DFT results

clean β-Si3N4(0001) surface, C atom (bonded to 3 H and N; C-N 1.48 Å; one of 4 alike) of intact adsorbed ZrCp(NMe2)3, adsorbed at an areal density of 0.67/nm²
functional: r2SCAN ΔSCF on r2SCAN+rVV10 geometries
remark: its lab check passed, but had no case like this; the surface is metastable, as it has a lower form; partly dissociated, with a bond stretched by over 18%
BE(C 1s) relative to E_vac of the surface prior to adsorption (single-line experimental calibration): 290.67 eV

clean (111) surface of Cu2O, C atom (in C13H17HfO; bonded to 3 C and Hf; one of 2 alike) of reacted Hf(MeCp)2Me(OMe) (split into C13H17HfO (on O) and CH3 (on Cu)), adsorbed at an areal density of 0.81/nm²
functional: PBEsol ΔSCF on r2SCAN+rVV10 geometries
remark: its lab check passed, but had no case like this; another termination may be more stable; the surface is metastable, as it has a lower form; includes a rearrangement of the slab; other products may be lower; less sure, as electrons probably drifted into a level that the hole pulls down
BE(C 1s) relative to E_vac of the surface prior to adsorption (single-line experimental calibration): 290.12 eV

bare (111)-oriented copper surface, C atom (bonded to H, 2 C and In; one of 3 alike) of intact adsorbed InCp, adsorbed at an areal density of 1.14/nm²
functional: PBEsol ΔSCF on r2SCAN+rVV10 geometries
remark: its lab check passed, but had no case like this; a charge-transfer final state, so the main line may lie higher
C 1s BE (vs. EF, one-point calibration to experiment): 284.51 eV

bare (110)-oriented tantalum surface, C atom (bonded to H, 2 C and Hf, and to 3 Ta of the surface) of intact adsorbed HfCp(NMe2)3, adsorbed at an areal density of 0.81/nm²
functional: PBEsol ΔSCF on r2SCAN+rVV10 geometries
remark: its lab check passed, but had no case like this; partly dissociated, with a bond stretched by over 18%
C 1s BE (vs. EF, one-point calibration to experiment): 285.33 eV

hydroxylated monoclinic HfO2(001) surface (7.6 bridging OH/nm²), C atom (in C9H21O3Ti; bonded to H, O and 2 C; one of 3 alike) of the adsorbed product of the step O-H* + Ti(OiPr)4 → O-Ti(OiPr)3* + iPrOH, adsorbed at an areal density of 0.95/nm²
functional: HSE06 ΔSCF on r2SCAN+rVV10 geometries
remark: its lab check passed, but had no case like this; the product may have lower forms
BE(C 1s) relative to E_vac of the surface prior to adsorption (single-line experimental calibration): 291.50 eV

Ge(100)-(2×1), with one H on each dimer atom, C atom (in C4H10AlO; bonded to 3 H and Al) of the adsorbed product of the step Ge-H* + AlMe2(OiPr) → Ge-AlMe(OiPr)* + CH4, coverage 0.78 per nm²
functional: r2SCAN ΔSCF on r2SCAN+rVV10 geometries
remark: its lab check passed, but had no case like this; the product may have lower forms
BE(C 1s) relative to E_vac of the surface prior to adsorption (single-line experimental calibration): 288.36 eV

α-cristobalite SiO2(101) with 4.9 Q³ silanols/nm², C atom (bonded to 3 H and C; one of 10 alike) of intact adsorbed bis(N,N'-diisopropylacetamidinato)magnesium, adsorbed at an areal density of 0.61/nm²
functional: r2SCAN ΔSCF on r2SCAN+rVV10 geometries
remark: its lab check passed, but had no case like this; at best metastable, as a reacted form is lower
BE(C 1s) relative to E_vac of the surface prior to adsorption (single-line experimental calibration): 290.04 eV

(2×1)-reconstructed Si(100) surface with each dimer atom capped by one F, C atom (in C6H18N3Sn; bonded to 3 H and N; one of 6 alike) of reacted Sn(NMe2)4 (split into C6H18FN3Sn (with F from the slab, with no bond to the surface) and C2H6N (on Si)), adsorbed at an areal density of 0.85/nm²
functional: PBEsol ΔSCF on r2SCAN+rVV10 geometries
remark: its lab check passed, but had no case like this; other products may be lower
BE(C 1s) relative to E_vac of the surface prior to adsorption (single-line experimental calibration): 291.42 eV

clean (100) surface of MgO, C atom (in a molecule with no bond to the surface; bonded to 2 H and 2 C; one of 2 alike) of intact adsorbed Ru(EtCp)2, adsorbed at an areal density of 0.71/nm²
functional: PBEsol ΔSCF on r2SCAN+rVV10 geometries
remark: its lab check passed, but had no case like this
BE(C 1s) relative to E_vac of the surface prior to adsorption (single-line experimental calibration): 289.86 eV

NiSi(010) (clean surface, Pnma indexing, b = shortest axis), C atom (bonded to 3 H and N; one of 8 alike) of intact adsorbed Zr(NMe2)4, adsorbed at an areal density of 0.44/nm²
functional: r2SCAN ΔSCF on r2SCAN+rVV10 geometries
remark: its lab check passed, but had no case like this; the thin slab distorts; the surface is metastable, as it has a lower form; partly dissociated, with a bond stretched by over 18%; a charge-transfer final state, so the main line may lie higher
C 1s BE (vs. EF, one-point calibration to experiment): 285.94 eV

pristine C54 TiSi2(001), C atom (in CH3Cl2Si; bonded to 3 H and Si) of reacted SiMeCl3 (split into CH3Cl2Si (on Si and Ti) and Cl (on Ti)), adsorbed at an areal density of 0.64/nm²
functional: PBEsol ΔSCF on r2SCAN+rVV10 geometries
remark: its lab check passed, but had no case like this; the thin slab distorts; the surface is metastable, as it has a lower form; other products may be lower; a charge-transfer final state, so the main line may lie higher
C 1s BE (vs. EF, one-point calibration to experiment): 284.78 eV

amorphous Al2O3 with 7.2 OH per nm², C atom (in a molecule with no bond to the surface; bonded to 3 C and Pt) of intact adsorbed Pt(MeCp)Me3, coverage 0.90 per nm²
functional: r2SCAN ΔSCF on r2SCAN+rVV10 geometries
remark: its lab check passed, but had no case like this; one small patch, and a learned potential made the glass; the surface is metastable, as it has a lower form
BE(C 1s) relative to E_vac of the surface prior to adsorption (single-line experimental calibration): 289.79 eV

(110) surface of molybdenum with a 2×1 superstructure of oxygen in threefold hollows at half-monolayer coverage, C atom (in C3H8N; bonded to 2 H, N and C) of reacted Hf(NEtMe)4 (split into C9H24HfN3 (on Mo and O) and C3H8N (on Mo)), adsorbed at an areal density of 0.55/nm²
functional: r2SCAN ΔSCF on r2SCAN+rVV10 geometries
remark: its lab check passed, but had no case like this; other products may be lower
C 1s BE (vs. EF, one-point calibration to experiment): 285.17 eV

hydroxylated monoclinic ZrO2(-111) surface (4.5 bridging OH/nm²), C atom (bonded to H and 2 C; one of 5 alike) of intact adsorbed benzaldehyde, adsorbed at an areal density of 0.75/nm²
functional: PBEsol ΔSCF on r2SCAN+rVV10 geometries
remark: its lab check passed, but had no case like this; a bond of the surface opens
BE(C 1s) relative to E_vac of the surface prior to adsorption (single-line experimental calibration): 289.55 eV

bare Pt(111), C atom (in CH3; bonded to 3 H, and to Pt of the surface; one of 3 alike) of the adsorbed product of the step AlMe2* → AlMe* + Me* (earlier: AlMe3 monomer dissociates at its bond to Me), coverage 0.94 per nm²
functional: r2SCAN ΔSCF on r2SCAN+rVV10 geometries
remark: its lab check passed, but had no case like this; one Me had left the Al atom beforehand, which the equation doesn't show; the program warned about the relaxation's electronic state; the product may have lower forms
C 1s BE (vs. EF, one-point calibration to experiment): 282.87 eV

bare W(110), C atom (in C4O4W; bonded to O and W, and to 2 W of the surface) of the adsorbed product of the step W(CO)5* → W(CO)4* + CO* (earlier: W(CO)6 dissociates at its bond to CO), coverage 0.88 per nm²
functional: RPBE ΔSCF on r2SCAN+rVV10 geometries
remark: its lab check passed, but had no case like this; the product may have lower forms
C 1s BE (vs. EF, one-point calibration to experiment): 284.47 eV

clean β-Ga2O3(010) surface, C atom (in C4H12NSi; bonded to 3 H and N; 2.5 Å above the adsorbate-free surface's top heavy atom) of reacted SiMe2(NMe2)2 (split into C4H12NSi (on Ga and O) and C2H6N (on Ga)), adsorbed at an areal density of 0.73/nm²
functional: r2SCAN ΔSCF on r2SCAN+rVV10 geometries
remark: its lab check passed, but had no case like this; the surface is metastable, as it has a lower form; other products may be lower
BE(C 1s) relative to E_vac of the surface prior to adsorption (single-line experimental calibration): 292.09 eV

bare anatase TiO2(101), C atom (bonded to 3 H and Al; one of 2 alike) of intact adsorbed AlMe3, coverage 0.86 per nm²
functional: PBEsol ΔSCF on r2SCAN+rVV10 geometries
remark: its lab check passed, but had no case like this
BE(C 1s) relative to E_vac of the surface prior to adsorption (single-line experimental calibration): 288.10 eV

hydroxylated w-ZnO(0001) with a bridging OH coverage of 5.6 nm⁻², C atom (bonded to 3 H and Si; one of 3 alike) of intact adsorbed SiMe3(NMe2), adsorbed at an areal density of 0.92/nm²
functional: r2SCAN ΔSCF on r2SCAN+rVV10 geometries
remark: its lab check passed, but had no case like this; the slab has an unscreened polarization field; the slab's own field lowers the top's lines by roughly 0.2 eV against the substrate's; a bond of the surface opens
BE(C 1s) relative to E_vac of the surface prior to adsorption (single-line experimental calibration): 288.40 eV

bare GaAs(110), C atom (bonded to 3 H and Al; one of 2 alike) of intact adsorbed AlMe2(OiPr), coverage 0.74 per nm²
functional: HSE06 ΔSCF on r2SCAN+rVV10 geometries
remark: its lab check passed, but had no case like this
BE(C 1s) relative to E_vac of the surface prior to adsorption (single-line experimental calibration): 288.23 eV

hydroxylated bixbyite In2O3(111), with 3.4 bridging OH per nm², C atom (in C2H6GaO; bonded to 2 H, C and Ga) of the adsorbed product of the step O-GaEt2* + H2O → O-GaEt(OH)* + C2H6 (earlier: GaEt3 binds at O-H and loses Et as C2H6), coverage 0.56 per nm²
functional: HSE06 ΔSCF on r2SCAN+rVV10 geometries
remark: its lab check passed, but had no case like this; the product may have lower forms
BE(C 1s) relative to E_vac of the surface prior to adsorption (single-line experimental calibration): 288.45 eV

am-InGaZnO4 with a surface OH concentration of 6.9 per nm², C atom (in C4H12N2Sn; bonded to 3 H and N; one of 4 alike) of the adsorbed product of the step O-H* + O-Sn(NMe2)3* → (O)2Sn(NMe2)2* + HNMe2 (earlier: Sn(NMe2)4 binds at O-H and loses NMe2 as HNMe2), adsorbed at an areal density of 0.86/nm²
functional: PBEsol ΔSCF on r2SCAN+rVV10 geometries
remark: its lab check passed, but had no case like this; one small patch, and a learned potential made the glass; the surface is metastable, as it has a lower form; the product may have lower forms
BE(C 1s) relative to E_vac of the surface prior to adsorption (single-line experimental calibration): 289.89 eV

bare (111)-oriented aluminum surface, C atom (in C12H10Co2O6; bonded to 3 H and C; one of 3 alike) of reacted dicobalt hexacarbonyl tert-butylacetylene (rearranged), adsorbed at an areal density of 0.91/nm²
functional: r2SCAN ΔSCF on r2SCAN+rVV10 geometries
remark: its lab check passed, but had no case like this; other products may be lower; the hole is probably overscreened in this small cell; a charge-transfer final state, so the main line may lie higher
C 1s BE (vs. EF, one-point calibration to experiment): 285.13 eV

clean (100) surface of TiN, C atom (in C4H10Al; bonded to 2 H, C and Al; one of 2 alike) of the adsorbed product of the step AlEt3 → AlEt2* + Et*, adsorbed at an areal density of 0.86/nm²
functional: r2SCAN ΔSCF on r2SCAN+rVV10 geometries
remark: its lab check passed, but had no case like this; the product may have lower forms
C 1s BE (vs. EF, one-point calibration to experiment): 284.37 eV

dimerized (100) face of Si0.5Ge0.5, each dimer carrying OH on its silicon atom and H on its germanium atom, with the OH groups zigzagging from side to side along the row, C atom (in C2H6In; bonded to 3 H and In; one of 2 alike) of the adsorbed product of the step O-H* + InMe3 → O-InMe2* + CH4, adsorbed at an areal density of 0.82/nm²
functional: PBEsol ΔSCF on r2SCAN+rVV10 geometries
remark: its lab check passed, but had no case like this; one random arrangement of the alloy; the product may have lower forms
BE(C 1s) relative to E_vac of the surface prior to adsorption (single-line experimental calibration): 288.60 eV

hydroxylated rutile SnO2(110), with 4.7 terminal OH and 4.7 bridging OH per nm², C atom (in C2H6Al; bonded to 3 H and Al; one of 2 alike) of the adsorbed product of the step O-H* + AlMe3 → O-AlMe2* + CH4, coverage 0.78 per nm²
functional: r2SCAN ΔSCF on r2SCAN+rVV10 geometries
remark: its lab check passed, but had no case like this; the product may have lower forms
BE(C 1s) relative to E_vac of the surface prior to adsorption (single-line experimental calibration): 288.04 eV

bare (111)-oriented palladium surface, C atom (bonded to H, O and 2 C) of intact adsorbed iPrOH, adsorbed at an areal density of 0.95/nm²
functional: r2SCAN ΔSCF on r2SCAN+rVV10 geometries
C 1s BE (vs. EF, one-point calibration to experiment): 286.32 eV

diamond(111) slab whose top C atoms each bear a single H, C atom (in C6H18HfN3; bonded to 3 H and N; one of 6 alike) of the adsorbed product of the step C-H* + Hf(NMe2)4 → C-Hf(NMe2)3* + HNMe2, adsorbed at an areal density of 1.14/nm²
functional: r2SCAN ΔSCF on r2SCAN+rVV10 geometries
remark: its lab check passed, but had no case like this; the product may have lower forms
BE(C 1s) relative to E_vac of the surface prior to adsorption (single-line experimental calibration): 290.30 eV
carbon 1s core-electron binding energy shift (ΔCEBE) from the same level in the substrate: 2.11 eV
C 1s CLS in the initial-state approximation, relative to the substrate peak: 0.91 eV
C 1s final-state shift vs. the substrate line: 1.20 eV

hydroxylated hexagonal La2O3(0001), with 10.0 OH per nm², C atom (in C6H6N; bonded to H and 2 C; one of 5 alike) of the adsorbed product of the step OH* + aniline → NHPh* + H2O, coverage 0.83 per nm²
functional: r2SCAN ΔSCF on r2SCAN+rVV10 geometries
remark: its lab check passed, but had no case like this; one of several forms of this termination; the surface is metastable, as it has a lower form; the product may have lower forms; a little less sure, as it converged slowly
BE(C 1s) relative to E_vac of the surface prior to adsorption (single-line experimental calibration): 287.93 eV

Ru(0001), with a quarter layer of O in hcp hollows (2×2), C atom (in a molecule with no bond to the surface; bonded to 3 H and Si; C-Si 1.86 Å; one of 2 alike) of intact adsorbed SiMe3(OEt), coverage 0.99 per nm²
functional: r2SCAN ΔSCF on r2SCAN+rVV10 geometries
remark: its lab check passed, but had no case like this; the hole is probably overscreened in this small cell
C 1s BE (vs. EF, one-point calibration to experiment): 284.43 eV